Crystal	Symmetry	Method	Remark	Rigidity modulus μ of the isotropic aggregate [GPa]	Isotropic Young's modulus [GPa]	Polycrystalline Poisson's ratio ν	C11 [GPa]	C12 [GPa]	C13 [GPa]
tetragonal BaMoO4	-	revPBE+D3	-	24.3	63.9	0.312	88.7	48.6	39.7
hexagonal Ce7Ni3	P6_3mc	revPBE+D3	it relaxed far from the starting structure	17.1	46.6	0.366	76.4	47.3	44.9
triclinic CuWO4	-	RPBE	it relaxed far from the starting structure	27.7	70.6	0.276	111	68.0	65.4
berndtite (SnS2)	P-3m1	SCAN	-	19.1	47.4	0.239	134	36.7	7.0